DFT results

zinc-blende CdS, point defect Niᵢ; DD-RSH-CAM; nearest-neighbor Ni-S distance (charge state +2): 2.40 Å; nearest-neighbor Ni-S distance (charge state +1): 2.47 Å